Simulation summary

According to HSE, Mg replacing In, plus added H, near the interface of an amorphous HfO2 layer on amorphous In2O3 (3.0 Å into the amorphous In2O3 from interface 1) (remark: one site in one model; shallow levels aren't counted; its depth differs with its charge) has an energetically favored charge state with the Fermi level at the top of the valence band of amorphous In2O3 of 2 e and a stable charge state with the Fermi level at the conduction band minimum of a-In2O3 of 0.00 e.